DFT results

MoCp(CO)(NO) adsorbed on Mo(111) | rev-vdW-DF2 | adsorbate net charge from Bader charge analysis -1.97 e | adsorption-induced work function change at a coverage of one adsorbate per 1.55 nm² -0.28 eV | highest unscaled harmonic adsorbate frequency ω_max 3155 cm^-1